crystal	space group	functional	result
ordered Sr3BiSb0.5P0.5	P21/c	r2SCAN+rVV10	cell volume per atom 39 Å^3/atom
CrPTe	P213	r2SCAN	computed min. direct gap 1.29 eV; computed fundamental gap including spin–orbit effects 0.91 eV
PdTbTl	P-62m	r2SCAN	D(EF) 0.77 per eV per atom
Pt2HfIn	P63/mmc	r2SCAN	CIELAB lightness 66; CIELAB a* (+ red, − green) 3; CIE 1976 b* coordinate -10; colour coordinate C* (CIELAB) 11
B2 muriate of potash	Pm-3m	r2SCAN+rVV10 shifted to the HSE06 gap	photon energy at which the direct absorption coefficient reaches 10 μm⁻¹ 7.49 eV; direct optical absorption coefficient α at λ = 589 nm 0.00 per μm; theoretical maximum power conversion efficiency of a 0.5 μm thick solar cell from direct absorption 0.0 %
EuHBr (europium hydride bromide)	P4/nmm	r2SCAN+SOC	spin part of the magnetisation 1.31 T
La2Au2Bi	P4/mbm	r2SCAN+rVV10	imaginary part of the interband dielectric function at 0.5 eV 42; imaginary part of the interband dielectric function at 0.75 eV 44; imaginary part of the interband dielectric function at 1 eV 39; imaginary part of the interband dielectric function at 1.25 eV 30; imaginary part of the interband dielectric function at 1.5 eV 27; imaginary part of the interband dielectric function at 2 eV 17
CuGa2Sc2	C2/m	r2SCAN	heat of formation -0.6 eV atom⁻¹